{"compound": "PtPo7O16", "space_group": "C2", "method": "DFT (PBEsol)", "net moment [μB per atom]": 0.0}
{"compound": "Li3Ti8Co8NiSn3Sb5", "space_group": "R3m", "method": "r2SCAN+rVV10", "net moment [μB per atom]": 0.0}
{"compound": "BaLaGaO4", "space_group": "P212121", "method": "DFT (r2SCAN)", "net moment [μB per atom]": 0.0}
{"compound": "ZrAl3C3", "space_group": "P6_3/mmc", "method": "DFT (r2SCAN)", "net moment [μB per atom]": 0.0}